Si(001)-(2×1) surface terminated with hydrogen except at the reaction site, band of the symmetric Si-H stretch of SiH3 bonded to Si (one mode per cell) at the reacting site after the step Si2H6(g) → SiH3* + SiH3* (at neighbouring atoms of two dimers in one row (bare Si and bare Ge)), 2.4 nm² supercell by r2SCAN+rVV10 (remark: the product may have lower forms) => d_avg of the bonds involved in the stretching mode 1.487 angstrom, Cartesian spring constant between the bonded atoms along the internuclear axis 16.4 eV/Å²
amorphous SiO2 with 4.1 OH per nm², band of the antisymmetric Si-O stretch of O bonded to two Si (mixed with the antisymmetric N-C stretch of CH3 bonded to N; rock of CH3 bonded to N; one mode per cell) at the reacting site after the step O-H* + SiMe2(NMe2)2 → O-SiMe(NMe2)2* + CH4, 1.5 nm² cell by r2SCAN+rVV10 (remark: one small patch, and a learned potential made the glass; the product may have lower forms) => d_avg of the bonds involved in the stretching mode 1.614 angstrom, Cartesian spring constant between the bonded atoms along the internuclear axis 26.2 eV/Å², band composition (share of the assigned motion) 28 %
β-Si3N4(0001) functionalized with NH2 at 6.0/nm² and NH at 6.0/nm², band of the N-H stretch of hydrogen-bonded NH bonded to Hf and Si (one mode per cell) at the reacting site after the step N-H* + Hf(MeCp)2Me(OMe) → N-Hf(MeCp)2(OMe)* + CH4, 1.5 nm² supercell by r2SCAN+rVV10 (remark: the product may have lower forms) => d_avg of the bonds involved in the stretching mode 1.027 angstrom, Cartesian spring constant between the bonded atoms along the internuclear axis 36.0 eV/Å², hydrogen-bonding distance r(H···N) 2.05 angstrom
fluorinated α-Al2O3(1-102), with 8.2 terminal F and 8.2 bridging F per nm², band of the Al-F stretch of F bonded to Al (mixed with the motion of the slab's own bonds; the higher in wavenumber of 2 such; one mode per cell), 1.2 nm² supercell by GGA-PBEsol => d_avg of the bonds involved in the stretching mode 1.634 angstrom